DFT results

formula; system; theory; remark; result
thermal ALD of CoSi on Co/Si-terminated CoSi(100) from Co(CO)3(NO), then SiH4, then H2; doses: 10 Pa for 2 s then 100 Pa for 10 s then 100 Pa for 10 s, with 5 s purges; a mean-field microkinetic model on rev-vdW-DF2 (worse than guessing on published processes); "this model missed its lab check; growth from the precursor alone may be false; the model has no sink for the precursor's carbon, so any that stays limits growth; saturation is unsure, as dense layers rebuild the surface; no growth of CoSi, with solid Si3N4 favoured; that may be false, as this functional puts deposition too far uphill"; "net growth per cycle (GPC) of Co at 100 °C 0.00 atoms/nm²; net growth per cycle (GPC) of Si at 100 °C 0.00 atoms/nm²"
CoSi2-on-CoSi2(111) thermal ALD (Si termination, Co(iPr-dad)2 precursor, then SiH4 reactant); doses: 10 Pa for 2 s then 100 Pa for 10 s, with 5 s purges, iPr-dad: 1,4-diisopropyl-1,4-diazabutadiene; a mean-field microkinetic model on RPBE//rev-vdW-DF2 (worse than guessing on published processes); "this model missed its lab check; growth from the precursor alone may be false; the model has no sink for the precursor's carbon, so any that stays limits growth; no growth of CoSi2; that may be false, as this functional puts deposition too far uphill"; "net growth per cycle (GPC) of Co at 200 °C 0.00 atoms/nm²; net growth per cycle (GPC) of Si at 200 °C 0.00 atoms/nm²; net growth per cycle (GPC) of Co at 300 °C 0.00 atoms/nm²; net growth per cycle (GPC) of Si at 300 °C 0.00 atoms/nm²; net growth per cycle (GPC) of Co at 400 °C 0.00 atoms/nm²; net growth per cycle (GPC) of Si at 400 °C 0.00 atoms/nm²"
thermal ALD cycle CoCl2/purge/O2/purge/CH3OH/purge for Co growth on Co(0001); doses: 10 Pa for 2 s then 100 Pa for 10 s then 100 Pa for 10 s, with 5 s purges; a mean-field microkinetic model on RPBE//rev-vdW-DF2 (worse than guessing on published processes); "this model missed its lab check; growth may be false or begin too cold, as the functionals may put it too far downhill; no growth of Co, with solid Co3O4 favoured; that may be false, as this functional puts deposition too far uphill"; "net growth per cycle (GPC) of Co at 100 °C 0.00 atoms/nm²; net growth per cycle (GPC) of Co at 200 °C 0.00 atoms/nm²; net growth per cycle (GPC) of Co at 300 °C 0.00 atoms/nm²; net growth per cycle (GPC) of Co at 400 °C 0.00 atoms/nm²"